Calculated properties

According to DFT (LDA), the (100) surface of Ag2PdSn (Pmmn) (9.4 Å film) has a work function of 4.84 eV.